Q: What does r2SCAN+rVV10 give for ScGa2Te4 (space group R-3m, #166)?
A: The formation energy is -0.69 eV/atom.

Q: What does HSE06 give for K2ZnSi2O6 (space group C2221, #20)?
A: The calculated energy gap is 5.91 eV.

Q: What does r2SCAN+rVV10 give for Nd5ZnSe4 (space group I4/m, #87)?
A: The density is 6.87 g cm⁻³, the energy above the convex hull of competing phases is -3 meV/atom and the DOS at E_F is 0.35 per eV per atom.

Task: estimate the Boltzmann equation in r2SCAN+rVV10, with Mg's mass set to 9 result for chalcopyrite MgSiAs2 (space group I-42d) (temperature: 300, mass of: Mg, mass: 9.0).
Answer: orientation-averaged phonon thermal conductivity at 300 K from the Boltzmann transport equation using r²SCAN and a modified mass for one element 23.23 W/mK, phonon thermal conductivity κ_ph in the highest-κ direction at 300 K, from the Boltzmann equation with r2SCAN and a modified mass for one element 24.29 W/mK, κ_lat along the lowest-conductivity axis (T = 300 K, BTE, r²SCAN, mass of one atomic species changed) 22.70 W/mK, ratio of κ_ph along the most conductive direction to that along the least conductive at 300 K with one element assigned a different mass (Boltzmann transport, r²SCAN meta-GGA) 1.07, isotopically pure average lattice thermal conductivity at 300 K (r2SCAN, BTE, one element's mass changed) 23.41 W/mK and mean fractional linewidth ⟨Γ/ω⟩ at T = 300 K from the phonon BTE (r2SCAN, one element assigned a different mass) 0.46 %

Q: What does Meep, on r2SCAN+rVV10 give for Ta3VSe6 (space group P6322, #182)?
A: The extinction ratio of the wire-grid polariser at a wavelength of 365 nm is 23.5 dB and the wire-grid transmission for the passed polarisation at 365 nm is 68 %.

Task: estimate the r2SCAN result for the (0001) surface of Cs2Sr(CO3)2 (space group R-3m).
Answer: ionization potential (IP) 3.73 eV

Task: estimate the r2SCAN+rVV10 result for the (011) Hf2ZnN surface (space group Cmcm, #63).
Answer: surface formation energy 2.30 J/m²

Q: What does r2SCAN+DMFT at 600 K with no U on the anions give for NiTaO4 (space group I41md, #109) (remark: as a metal, which may be false)?
A: The ratio of DMFT to DFT optical spectral weight up to 0.5 eV is 32 %, the DMFT luminous transmittance of a 10 nm thick film is 63.2 %, the solar absorptance α_s of the smooth metallic surface (DMFT) is 75 %, the DMFT absorption coefficient at 633 nm is 15.1 per μm, the 633 nm optical reflectivity within DMFT is 22 % and the calculated paramagnetic-state gap in the dynamical mean-field theory calculation of optical properties is 0.0 eV.